First-principles data

crystal; symmetry; system; functional; result
Mn-Co-Ni compound Mn₄Co₅Ni; P4/mmm, #123; -; DFT-PBEsol; "density of states N(E) averaged over approximately EF ± 0.4 eV 1.214 states/eV per atom; spin polarisation near the Fermi level 17.21 %; polycrystalline shear modulus in the Voigt-Reuss-Hill approximation 88.83 GPa; E_VRH 229.6 GPa; elastic constant C11 255.2 GPa; elastic constant C12 163.7 GPa"
alpha-stannous oxide; P4/nmm, #129; -; AM05; density of states N(E) averaged over approximately EF ± 0.4 eV 0.058 states/eV per atom
Ba-Ir-Rh-Ga compound Ba₂IrRh₃Ga₁₀; Cm, #8; -; DFT-PBEsol; "density of states N(E) averaged over approximately EF ± 0.4 eV 0.454 states/eV per atom; E_mix (ref. BaIr₂Ga₅ and BaRh₂Ga₅, both Immm) -0.148 meV per atom"
A15 V3Pd; Pm-3n; Ca substituting for V, 8.33% Ca; DFT-HSE06; density of states N(E) averaged over approximately EF ± 0.4 eV 0.794 states/eV per atom
C₃Lu₄NY₄; C2/m, #12; -; HSE12s; density of states N(E) averaged over approximately EF ± 0.4 eV 0.453 states/eV per atom
Y-Ir-Pd compound Y₃Ir₂Pd; Cmmm, #65; -; DFT (LDA); density of states N(E) averaged over approximately EF ± 0.4 eV 0.449 states/eV per atom
Ta-Nb-Co-Ni compound TaNbCo₅Ni; P4/mmm, #123; V_Ni[0] defect, 32 atoms/cell; DFT-PBEsol; density of states N(E) averaged over approximately EF ± 0.4 eV 1.010 states/eV per atom
YSc2Pt9; P4/mmm; W substituting for Sc, 1 in 4; HISS; density of states N(E) averaged over approximately EF ± 0.4 eV 0.364 states/eV per atom